DFT results

When the 119Sn Mössbauer parameters of InSn5 (space group No. 2) is calculated with DFT-r2SCAN, the mean IS (vs. CaSnO3 or SnO2) is 2.55 mm/s.
We ran r2SCAN+rVV10 on the 119Sn Mössbauer parameters of Sn3SbSe6 (space group No. 11) and found that its mean IS (vs. CaSnO3 or SnO2) is 2.57 mm/s.
When the 119Sn Mössbauer parameters of Pd3AuSn2 (space group No. 26) is calculated with DFT-r2SCAN, the mean IS (vs. CaSnO3 or SnO2) is 1.62 mm/s.
We ran DFT-r2SCAN on the 119Sn Mössbauer parameters of LaMg6Sn6 (space group No. 71) and found that its mean IS (vs. CaSnO3 or SnO2) is 2.22 mm/s.
We ran DFT-r2SCAN on the 119Sn Mössbauer spectrum of NiPt2Sn4 (space group R-3m) and found that its mean IS (vs. CaSnO3 or SnO2) is 1.91 mm/s.
We ran DFT-r2SCAN on the 119Sn Mössbauer parameters of Pd5PtSn4 (space group No. 71) and found that its mean IS (vs. CaSnO3 or SnO2) is 1.72 mm/s.
When the 119Sn Mössbauer parameters of CuHfSn2S5 (space group No. 36) is calculated with DFT-r2SCAN, the mean IS (vs. CaSnO3 or SnO2) is 3.38 mm/s.
When the 119Sn Mössbauer parameters of Y7Sn3C2 (space group No. 139) is calculated with DFT-r2SCAN, the mean IS (vs. CaSnO3 or SnO2) is 1.71 mm/s.
When the 119Sn Mössbauer parameters of Ga3Sn4 (space group No. 12) is calculated with DFT-r2SCAN, the mean IS (vs. CaSnO3 or SnO2) is 2.50 mm/s.
When the 119Sn Mössbauer parameters of Sn2TeSe (space group No. 26) is calculated with r2SCAN+rVV10, the mean IS (vs. CaSnO3 or SnO2) is 3.26 mm/s.
We ran DFT-r2SCAN on the 119Sn Mössbauer spectrum of FePd15Sn4 (space group P4/mmm) and found that its mean IS (vs. CaSnO3 or SnO2) is 1.69 mm/s.
We ran DFT-r2SCAN on the 119Sn Mössbauer spectrum of YSn4 (space group Imma) and found that its mean IS (vs. CaSnO3 or SnO2) is 2.47 mm/s.
We ran r2SCAN+rVV10 on the 119Sn Mössbauer spectrum of Rb3Np3SnSe8 (space group P2/m) and found that its mean IS (vs. CaSnO3 or SnO2) is 2.71 mm/s.
When the 119Sn Mössbauer parameters of Sn5F12 (space group No. 14) is calculated with DFT-r2SCAN, the mean IS (vs. CaSnO3 or SnO2) is 2.94 mm/s.
We ran DFT-r2SCAN on the 119Sn Mössbauer parameters of KAu3Sn3 (space group No. 59) and found that its mean IS (vs. CaSnO3 or SnO2) is 2.36 mm/s.
When the 119Sn Mössbauer spectrum of Mn5Ni8Sn3 (space group R-3m) is calculated with DFT-r2SCAN, the mean IS (vs. CaSnO3 or SnO2) is 1.27 mm/s.